Task: estimate the HSE06 result for V on Si's site with added H near the interface of nitrided SiO2 on the polar faces of 4H-SiC (3.1 Å into the 4H-SiC from interface 1, the Si face, (0001), of 4H-SiC against nitrided SiO2) (remark: one site in one model; this method missed its lab check).
Answer: isotropic V-51 hyperfine coupling constant of the atom with the largest spin density, charge state -2 -124.7 MHz